compound	space group	system	functional	remark	result
surface reaction Al(CH3)3I* → Al(CH3)3* + I* over θ-CuAl2(101) (Al/Cu termination)	-	-	harmonic transition-state theory on r2SCAN+rVV10//rev-vdW-DF2	the same calculation in rev-vdW-DF2 missed its lab check on barriers; only an estimate, as no saddle converged	log10 k_f(200 °C) in s⁻¹ 11.7; log10 k_f(300 °C) in s⁻¹ 11.9; log10 k_f(400 °C) in s⁻¹ 12.0; log10 k_b (s⁻¹ per site, unit coverages) at 300 °C 7.5
amorphous multicomponent oxide with In, Ga and Zn cations in a mole ratio of 1:1:4	-	Zn atom (bonded to 4 O at 1.93 to 2.04 Å), melt-quench model no. 5, without defects	r2SCAN with semicore states	such values missed their lab check; a learned potential made the glass	C_Q (e²qQ/h) of ⁶⁷Zn 20.1 MHz
Ge at the Ru/TiN coincidence phase boundary, (0001) plane of Ru against the N-terminated (111) plane of TiN	-	solute coverage 1 atom per 1.01 nm², 16:13 coincidence cell, 13.9° rotation, TiN strained 0.3% and 0.3%	RPBE	not checked against measurements; an idealized interface, with no sites tried inside the TiN	min E_seg vs. substitutional solute in bulk Ru (E_seg < 0: segregation favored) -0.32 eV
elementary step CH2CN* + * → CHCN* + H* on NiAl(100) with Al termination	-	-	r2SCAN+rVV10//rev-vdW-DF2	the same calculation in rev-vdW-DF2 missed its lab check	E_a from the adsorbed reactant 1.71 eV
otherwise H-covered AlN(0001)	-	reaction H2O(g) + C2H5* → OH* + C2H6(g) (exchange with a surface group; the molecule's H atom bonds to the surface group's C atom, and the rest of the molecule stays on the surface) at a surface Al atom, H on three top atoms in four, a neighbouring Al bears H, 1.00 nm² cell	HSE06-D3(BJ)//r2SCAN+rVV10	not checked against measurements; the surface rearranged as it relaxed	reactant E_ad (negative for exothermic adsorption) -2.07 eV; reaction energy from separated reactants to separated products -1.41 eV; ΔE (separated reactants → adsorbed products, before desorption) -2.19 eV; energy required to desorb the gaseous product 0.78 eV
Ta(110) (clean surface)	-	ordered monolayer of the alcohol C10H5F17O (R-OH → RO* + ½ H2, R = 1H,1H,2H,2H-perfluorodecyl)	BEEF-vdW on rev-vdW-DF2 geometries	not checked against measurements; a small difference, which magnifies errors	differential reaction energy per molecule from 2.61 to 3.26 molecules/nm² (negative = favorable) -3.3 eV; differential reaction energy per molecule from 3.26 to 3.72 molecules/nm² (negative = favorable) -1.4 eV
Si2Ti	#63	cleavage along the (100) plane, C49 structure, setting with b the long axis and a < c	r2SCAN	this method missed its lab check; r2SCAN probably overstates the clean faces' magnetism; leaves out plastic flow and lattice trapping	Griffith fracture toughness K_Ic (min. over crack front orientations) 1.05 MPa m^0.5; ideally brittle (Griffith) mode I toughness, maximised over crack front orientation 1.10 MPa m^0.5
Si(OH)3-NHSi(OH)3 (silicon nitride cluster model) + H3PO4 in water at the first intermediate of Si-N cleavage	-	3 further explicit waters, etchant at 1 mol/L, associative path; at this point: adduct	ωB97M-V/SMD//B3LYP-D4	-	Si(central)–N(leaving) Wiberg index 0.39; partial charge on the central Si from IAO population analysis 1.87 e; IAO charge on the leaving N -0.96 e
cubic La2O3	Ia-3	Al on La's site, on the 24d site with 6 O neighbours at a mean 2.45 Å	HSE06	the carriers may be the host's own; r2SCAN misplaces the host's 4f levels; a charge may not be stable; the host's gap may be too narrow	E(0/2+) - E_VBM 1.29 eV; E_CBM - E(0/2+) 3.65 eV
Sr/Si co-doped zinc-blende AlN (4.17% Sr and 4.17% Si, as fractions of cation sites)	-	fully relaxed Al44Sr2Si2N48 supercell, one special quasi-random structure	HSE06 on r2SCAN+rVV10 geometries	not checked against measurements	total energy difference with respect to the wurtzite phase 70.3 meV per formula unit
RhSi	#62	P_{i} defect, lowest-energy site, P kicks out Si and occupies its site, P coordinated by 6 Rh and 2 Si, host Si displaced off-lattice	r2SCAN	-	minimum P-Rh distance 2.34 Å; minimum P-Si distance 2.64 Å; P–vacancy distance (vacancy on the nearest ideal Si site) 0.08 Å
CW	#187	Be impurity, Δμ_i ≤ 0 and vacancy E_f ≥ 0 as the only bounds on the rich limits, no limits from other compounds	PBEsol on r2SCAN geometries	the same calculation in r2SCAN missed its lab check	equilibrium E_a for C-vacancy-assisted diffusion from the ground-state site, W-rich 7.24 eV; equilibrium activation energy Q for diffusion via C vacancies in the C-rich limit, measured from its lowest-energy site 8.22 eV